Calculated properties

cadmium orthosilicate (Fd-3m, #227) was studied in DFT (r2SCAN), where its density equals 6.41 g/cm³, its energy above competing phases equals 121 meV/atom and its cohesive energy equals 4.53 eV/atom.